DFT results

We ran r²SCAN on Y4InN3 (space group P63/mmc) and found that its energy of formation is -1.60 eV/atom.

We ran r²SCAN on orthorhombic NaTaNb12O33 (space group Pmmm, #47) and found that its theoretical band gap is 2.30 eV.

We ran r²SCAN+rVV10 on trigonal BiZnReO7 (space group P-3, #147) and found that its net moment is 0.00 μB/atom.

When the (101) facet of orthorhombic WPtSi4 (space group Cmce, #64) is calculated with r²SCAN, the surface energy is 1.14 J/m2.

We ran r²SCAN on tetragonal Ni4Pt (space group I4/m, #87) and found that its shear modulus is 95 GPa and its Young's modulus is 249 GPa.

When the (01-11) surface of La2Th (space group P-3m1) is calculated with r²SCAN+rVV10, the work function is 3.34 eV.

When orthorhombic Zn2Ta3O5N3 (space group Cmc2_1, #36) is calculated with GGA-PBEsol, the net moment is 0.00 μB/atom.

When triclinic Bi11CuTa3ReO28 (space group P1, #1) is calculated with HSE06, the theoretical band gap is 2.15 eV.

We ran r²SCAN+rVV10 on the (101) facet of orthorhombic AgInSeS (space group I2_12_12_1, #24) and found that its surface energy is 0.51 J/m2.

We ran r²SCAN on monoclinic LiTa3O8 (space group P2_1/c, #14) and found that its energy of formation is -3.04 eV/atom.

When cubic KMg4Te4I (space group P2_13, #198) is calculated with HSE06, the theoretical band gap is 3.12 eV.

We ran r²SCAN+rVV10 on monoclinic RbY3Hf2O9 (space group P2_1/m, #11) and found that its bulk modulus is 133 GPa.